DFT results

Q: What does r2SCAN+U give for CuFeAsO6 (C2/c)?
A: The gap slope with pressure is -31.5 meV/GPa, the calculated gap slope with log volume is 3.75 eV, the calculated least direct gap slope with log volume is 3.53 eV, the log moment slope with log volume is 0.19 and the hydrostatic bulk modulus is 119 GPa.

Task: estimate the HSE06 result for Ra3Fe2CmO9 (P-3m1, trigonal).
Answer: calculated least direct gap 1.01 eV and calculated band gap with spin-orbit coupling 1.03 eV